{"compound": "Rb6PbBr8", "space_group": "R-3", "method": "r2SCAN shifted to the HSE06 gap with spin–orbit coupling", "direct optical absorption onset E_onset at 1 μm⁻¹ [eV]": 4.11, "calculated E_onset − Eg [eV]": 0.04, "direct optical absorption onset E_onset at 10 μm⁻¹ [eV]": 4.11, "linear absorption coefficient (direct transitions, 589 nm) [per μm]": 0.00, "photovoltaic efficiency limit of a 0.5 μm film from direct optical transitions [%]": 0.0}
{"compound": "C14H20Br3IN2", "space_group": "C2/c", "method": "r2SCAN+rVV10 shifted to the HSE06 gap", "direct optical absorption onset E_onset at 1 μm⁻¹ [eV]": 3.82, "calculated E_onset − Eg [eV]": 0.29, "direct optical absorption onset E_onset at 10 μm⁻¹ [eV]": 4.43, "linear absorption coefficient (direct transitions, 589 nm) [per μm]": 0.00, "photovoltaic efficiency limit of a 0.5 μm film from direct optical transitions [%]": 0.4}